Q: What does r²SCAN+rVV10, from the Fermi surface give for Rb2PdPb6 (P-62m)?
A: The mean plasma energy ħω_p is 2.97 eV.

Q: What does an independent-particle absorption spectrum (r²SCAN+rVV10, shifted to HSE06's gap) give for triclinic S3O8 (P1) (gap: HSE06, wavelength: 589, thickness: 500)?
A: The theoretical absorption onset relative to the band gap is 0.17 eV, the polarization anisotropy of the absorption onset is 0.09 eV, the linear absorption coefficient at a wavelength of 589 nm is 0.00 per μm, the theoretical maximum solar cell efficiency for a film 500 nm thick is 0.0 %, the n(589 nm) is 1.66 and the 589 nm birefringence is 0.138.

Q: What does r2SCAN give for monoclinic SrBeF4 (P21/c)?
A: The calculated density is 3.87 g/cm3 and the energy above the convex hull of competing phases is 8 meV atom⁻¹.

Task: estimate the r2SCAN result for rhombohedral K4PtH6 (R-3m).
Answer: highest Γ-point phonon frequency without LO–TO splitting 2016 cm⁻¹, minimum optical vibrational frequency 51 cm⁻¹ and vibrational frequency of hydrogen moving in phase with its own copies 1239 cm⁻¹

Task: estimate the r²SCAN+D4 result for chalcostibite CuSbS2 (Pnma).
Answer: electron effective mass m* 0.58 m0

Task: estimate the r²SCAN+rVV10 with independent particles and r²SCAN+rVV10's gap result for BaNb2WSe6 (P-62m).
Answer: independent-particle electronic dielectric constant 10.95 and polarization anisotropy of the absorption onset 0.59 eV

Task: estimate the time-dependent r²SCAN result for cubic NiRhIr6 (Fm-3m).
Answer: main EELS peak energy (TDDFT) 34.3 eV

Task: estimate the r2SCAN result for tetragonal YAlN2 (I-42d).
Answer: cell volume per atom 12.8 Å3/atom

Task: estimate the r²SCAN fit to orders, Monte Carlo result for orthorhombic CrAsO4 (Cmmm) (transition: Néel).
Answer: Néel point from a spin-model fit to magnetic orders 72 K

Task: estimate the r²SCAN+rVV10 result for tetragonal Na2BaP2 (I4/mmm).
Answer: theoretical min. direct gap 0.62 eV

Q: What does Boltzmann equation in PET-MAD, on a structure that the potential relaxed and DFT didn't give for trigonal BaLa2ThO6 (P-3m1) (temperature: 300)?
A: The relative weight of the Wigner coherence term in κ_lat at 300 K (BTE with an ML interatomic potential) is 16 %, the MLIP-BTE ratio of four-phonon to total scattering for heat-conducting modes at T = 300 K is 14 % and the phonon mean free path at 50% cumulative lattice thermal conductivity at 300 K (BTE, machine-learning potential) is 6.1 nm.

Q: What does r2SCAN give for LuCo2B2C (I4/mmm)?
A: The calculated density is 8.71 g/cm3, the energy above the convex hull of competing phases is 26 meV atom⁻¹, the E_coh is 6.06 eV atom⁻¹ and the density of states at the Fermi level is 0.44 per eV per atom.